## vanadium carbide V2C [P-3m1, no. 164]
SevenNet-l3i5 (machine-learned potential) results
lowest q = 0 optical phonon frequency ν_opt (minus sign if imaginary): 216.6 cm⁻¹

## PN2F5 [Immm]
PET-MAD-S 1.6+D3(BJ) (machine-learned potential) results
lowest q = 0 optical phonon frequency ν_opt (minus sign if imaginary): -382.2 cm⁻¹

## Mg2Ti4CN [P-3m1]
PET-OMAD-S (machine-learned potential) results
lowest q = 0 optical phonon frequency ν_opt (minus sign if imaginary): 53.37 cm⁻¹

## C5H13Cl3N2Cd [P2_1, no. 4]
SevenNet-0+D3(BJ) (machine-learned potential) results
lowest q = 0 optical phonon frequency ν_opt (minus sign if imaginary): 29.18 cm⁻¹

## Mo3Pt2NiSi3 [P3m1]
DFT-HSE06 results
lowest q = 0 optical phonon frequency ν_opt (minus sign if imaginary): 49.95 cm⁻¹

## Sr-Ca-Li compound Sr5CaLi4 [P4/mmm, no. 123]
PET-OMat-S (machine-learned potential) results
lowest q = 0 optical phonon frequency ν_opt (minus sign if imaginary): 28.58 cm⁻¹

## rock salt TlCl [Fm-3m, no. 225], (110) plane strained biaxially by +2%
DFT-HSE06 results
lowest q = 0 optical phonon frequency ν_opt (minus sign if imaginary): 46.86 cm⁻¹

## Al-Ga compound AlGa [Cmcm, no. 63]
DFT (LDA) results
lowest q = 0 optical phonon frequency ν_opt (minus sign if imaginary): -55.15 cm⁻¹

## rubidium potassium cadmium telluride RbKCdTe [F-43m, no. 216]
DFT (LDA) results
lowest q = 0 optical phonon frequency ν_opt (minus sign if imaginary): 45.90 cm⁻¹

## Ni3GeS4 [Pmm2, no. 25]
SevenNet-l3i5 (machine-learned potential) results
lowest q = 0 optical phonon frequency ν_opt (minus sign if imaginary): 55.68 cm⁻¹

## platinum arsenide PtAs [P6_3/mmc, no. 194]
PET-OMat-S (machine-learned potential) results
lowest q = 0 optical phonon frequency ν_opt (minus sign if imaginary): 24.09 cm⁻¹

## C12H12CrO6 [R3], at 0.5 GPa
r2SCAN+D3(BJ) results
lowest q = 0 optical phonon frequency ν_opt (minus sign if imaginary): 76.13 cm⁻¹

## C4H5N3O2 [P1, no. 1], P = 6 GPa
r2SCAN+D3(BJ) results
lowest q = 0 optical phonon frequency ν_opt (minus sign if imaginary): 124.7 cm⁻¹

## lead germanide PbGe3 [P-4m2, no. 115], fixed SnGe3 cell
DFT (LDA) results
lowest q = 0 optical phonon frequency ν_opt (minus sign if imaginary): 32.56 cm⁻¹

## zirconium phosphide Zr4P [Pm-3m, no. 221]
PET-OMat-S (machine-learned potential) results
lowest q = 0 optical phonon frequency ν_opt (minus sign if imaginary): -47.10 cm⁻¹

## barium calcium niobium oxide Ba3Ca2Nb4O15 [P3m1, no. 156]
SevenNet-0+D3(BJ) (machine-learned potential) results
lowest q = 0 optical phonon frequency ν_opt (minus sign if imaginary): -178.7 cm⁻¹

## SrCd2As2 [P-3m1]
DFT-r2SCAN results
lowest q = 0 optical phonon frequency ν_opt (minus sign if imaginary): 61.54 cm⁻¹

## Mg-Ta-Bi compound MgTaBi [P4/nmm, no. 129]
PET-OMat-S (machine-learned potential) results
lowest q = 0 optical phonon frequency ν_opt (minus sign if imaginary): 53.22 cm⁻¹

## magnesium lutetium nickel phosphide MgLuNi2P2 [P-3m1, no. 164]
SevenNet-l3i5 (machine-learned potential) results
lowest q = 0 optical phonon frequency ν_opt (minus sign if imaginary): 106.8 cm⁻¹

## Ca-Au-In-Sn compound CaAu4In2Sn [R-3m, no. 166]
PET-OMat-S (machine-learned potential) results
lowest q = 0 optical phonon frequency ν_opt (minus sign if imaginary): 23.76 cm⁻¹

## PbSn2ZnS4 [P4mm]
PET-MAD-S 1.6 (machine-learned potential) results
lowest q = 0 optical phonon frequency ν_opt (minus sign if imaginary): -148.2 cm⁻¹

## SrNiCl6 [R-3]
LDA+U results
lowest q = 0 optical phonon frequency ν_opt (minus sign if imaginary): 74.71 cm⁻¹

## lutetium palladium germanide LuPd5Ge2 [Immm, no. 71]
PET-OMat-S (machine-learned potential) results
lowest q = 0 optical phonon frequency ν_opt (minus sign if imaginary): 42.79 cm⁻¹

## Ru-Ir-Ni-Al compound RuIrNi3Al5 [Cm, no. 8]
SevenNet-0 (machine-learned potential) results
lowest q = 0 optical phonon frequency ν_opt (minus sign if imaginary): 79.04 cm⁻¹

## ZrSiC2 [Pmm2]
DFT-PBEsol results
lowest q = 0 optical phonon frequency ν_opt (minus sign if imaginary): 161.1 cm⁻¹

## CoAu3Al4 [P-3m1]
PET-OMat-S (machine-learned potential) results
lowest q = 0 optical phonon frequency ν_opt (minus sign if imaginary): 56.09 cm⁻¹

## magnesium gold antimonide MgAuSb [P6_3/mmc, no. 194]
PET-OMat-S (machine-learned potential) results
lowest q = 0 optical phonon frequency ν_opt (minus sign if imaginary): -83.99 cm⁻¹

## Cr-Pt-Ag compound CrPt9Ag2 [P4/mmm, no. 123]
MACE-MPA-0 (machine-learned potential) results
lowest q = 0 optical phonon frequency ν_opt (minus sign if imaginary): 51.13 cm⁻¹

## Au-Pb-Bi compound Au6PbBi [Pmm2, no. 25]
DFT-r2SCAN results
lowest q = 0 optical phonon frequency ν_opt (minus sign if imaginary): 25.03 cm⁻¹

## Ce2NOCl [P3m1, no. 156]
DFT-PBEsol results
lowest q = 0 optical phonon frequency ν_opt (minus sign if imaginary): 112.2 cm⁻¹

## rubidium lithium mercury telluride RbLiHgTe2 [I-4m2, no. 119]
PET-MAD-S 1.6 (machine-learned potential) results
lowest q = 0 optical phonon frequency ν_opt (minus sign if imaginary): 36.29 cm⁻¹

## barium nickel oxide Ba2Ni3O8 [C2/m, no. 12]
PET-OMat-S+D3(BJ) (machine-learned potential) results
lowest q = 0 optical phonon frequency ν_opt (minus sign if imaginary): -242.9 cm⁻¹